Calculated properties

PBEsol run on tetragonal SrCuGaSi₂ (1 0 0) surface [No. 119], film 6.4 angstroms in thickness finished: theoretical electronic band gap = 0.00 eV
PBEsol run on kyanite (Al₂SiO₅) [No. 2], Pt-for-Al substitution (site 4 of 4), site fraction 1/8 finished: total spin magnetic moment of the cell = 1 Bohr magnetons, maximum local spin moment = 0.537 Bohr magnetons
PBEsol run on hexagonal TaNi₆Zn [No. 187] (remark: doubtful: the average over energy may be far from the value at the Fermi level itself, and can even change the other way) finished: DOS near E_F (about ±0.4 eV) = 0.840 states/eV per atom
HISS run on trigonal HfWSi₂C₄ [No. 156], Ge-for-C substitution (next to 4 Si), site fraction 1/16 finished: DOS near E_F (about ±0.4 eV) = 0.262 states/eV per atom
PET-OMAD-S (machine-learned potential) run on triclinic HgSnS [No. 2], neutral Hg-on-Sn antisite defect, vs. pure elements, 36 atoms/cell finished: formation enthalpy = 0.90 eV
r²SCAN run on orthorhombic MgY₃Ir₃Zn₂ (0 1 0) surface [No. 38], film 6.1 angstroms in thickness finished: average nearest-neighbor distance ⟨d_NN⟩ = 2.689 Å, geometric slab thickness excluding atomic radii = 4.844 Å, minimum interatomic distance = 2.606 Å
r²SCAN run on orthorhombic AuTlSb [No. 33] finished: DOS near E_F (about ±0.4 eV) = 0.264 states/eV per atom
B3LYP run on monoclinic In₆NAs₅ [No. 8] (remark: doubtful) finished: theoretical width of the largest electronic gap close to E_F = 0.287 eV, theoretical energy gap between occupied and unoccupied states = 0.287 eV
SevenNet-l3i5 (machine-learned potential) run on FePd2Zn [P4/mmm] finished: heat of formation = -0.30 eV atom⁻¹
PBEsol run on orthorhombic CaYIr₂Ga [No. 44] finished: DOS near E_F (about ±0.2 eV) = 0.537 states/eV per atom, shear modulus (VRH average) = 45.45 GPa, Hill-averaged Young's modulus = 120.9 GPa, ν (Hill average) = 0.330, longitudinal sound speed in the polycrystalline material = 4.271 km/s, polycrystalline shear wave velocity = 2.152 km/s
WC run on Au3Ag2In4 [P3m1] finished: theoretical electronic band gap = 0.00 eV
LDA run on orthorhombic Al₄N₃P [No. 36], neutral interstitial H atom, 48-atom host supercell finished: total spin magnetic moment of the cell = 0.998 Bohr magnetons, maximum local spin moment = 0.350 Bohr magnetons
r²SCAN run on PdNi5 [P-6m2] finished: theoretical electronic band gap = 0.00 eV
PBEsol run on trigonal TaCrN (10-10) surface [No. 157], film 8.7 angstroms in thickness finished: theoretical electronic band gap = 0.00 eV
r²SCAN run on cubic W₃Cr [No. 225] finished: unit-cell parameter a = 6.201 Å, density = 16.81 g cm⁻³, average nearest-neighbor distance ⟨d_NN⟩ = 2.685 Å, minimum interatomic distance = 2.685 Å
r²SCAN run on tetragonal Y₂ZrSb₃ [No. 139], Bi-for-Sb substitution (next to 2 Y and 4 Zr), site fraction 1/15 finished: unit-cell parameter a = 4.306 Å, cell parameter along the c axis = 18.21 Å, ⟨d_NN⟩ (dopant site, 6-fold coordination) = 3.147 Å, change in cell volume per atom = 0.501 %
PBEsol run on triclinic ordered SrTe₀.₇₅Se₁.₂₅ [No. 1] finished: polycrystalline shear wave velocity = 1.671 km/s, Debye temperature (elastic) = 178.2 K
HSE06 run on orthorhombic ordered Ga₀.₅Al₀.₅Sb (1 0 0) surface [No. 31], film 17.3 angstroms in thickness finished: average nearest-neighbor distance ⟨d_NN⟩ = 2.647 Å, geometric slab thickness excluding atomic radii = 15.69 Å, minimum interatomic distance = 2.611 Å
PBEsol+DMFT run on Li2MnZrSe4 [P2/m] (remark: not the ground state) finished: maximum dynamically screened moment of a d shell in the paramagnetic state = 4.481 Bohr magnetons, largest instantaneous d-electron local moment = 4.524 Bohr magnetons
r²SCAN run on orthorhombic Sr₃Sn₂O₇ [No. 63], Rb-for-Sr substitution (5-fold site), site fraction 1/6 finished: substitution energy = 5.26 eV
r2SCAN+SOC run on Ba4IrCuZn2 [P-6m2] finished: DOS near E_F (about ±0.4 eV) = 0.763 states/eV per atom
HSE06 run on double perovskite Sr₂CoWO₆ (1 0 0) surface [No. 87], film 8.3 angstroms in thickness (remark: not the ground state; doubtful: this k-mesh is coarse for a metal) finished: electron affinity (EA) = 3.59 eV
HSE06 run on rhombohedral ZrInSeS (11-20) surface [No. 160], film 3.6 angstroms in thickness finished: DOS near E_F (about ±0.2 eV) = 0.327 states/eV per atom
MS0 run on orthorhombic Pd₃Au₄ (0 1 0) surface [No. 71], film 9.8 angstroms in thickness finished: workfunction = 5.18 eV
HSE12s run on orthorhombic Ba₂CuO₃ [No. 71], Nb-for-Cu substitution, site fraction 1/5 finished: DOS near E_F (about ±0.4 eV) = 0.114 states/eV per atom
PBEsol+SOC run on tetragonal U₄Ir₄TlIn [No. 83] finished: DOS near E_F (about ±0.4 eV) = 1.907 states/eV per atom, maximum local spin moment = 0.557 Bohr magnetons, largest absolute orbital contribution to an atom's magnetic moment = 0.891 Bohr magnetons, mixing energy relative to U₂Ir₂In and U₂Ir₂Tl in the P4/mbm structure = -0.151 meV/atom
r2SCAN+SOC run on CsHg2GaSe4 [I222], (001) surface, 13.7 Å film (remark: doubtful: it includes the strain energy of another functional's geometry) finished: E_surf = 0.13 J/m²
BEEF-vdW run on TiCo₃, (0001)-oriented film, about 8 Å thick, with manganese in place of the outermost titanium finished: workfunction = 4.99 eV
HSE06 run on hexagonal Zr₅Pb₃As [No. 193], Sb-for-As substitution, site fraction 1/4 finished: substitution energy = 1.55 eV
HSE06 run on tetragonal ordered Ba₀.₂₅Sr₀.₇₅S (1 1 0) surface [No. 123], film 6.1 angstroms in thickness finished: electron affinity (EA) = 1.37 eV
HSE06 run on monoclinic Ti₃NbGe₅Si₃ [No. 3], neutral missing Ge atom (next to 5 Ge, 2 Nb and 3 Ti), 36-atom host supercell finished: DOS near E_F (about ±0.4 eV) = 0.306 states/eV per atom
r2SCAN+SOC run on tetragonal BaAuAl₂Ge [No. 107], neutral Al-on-Au antisite defect, 25-atom host supercell finished: DOS near E_F (about ±0.4 eV) = 0.281 states/eV per atom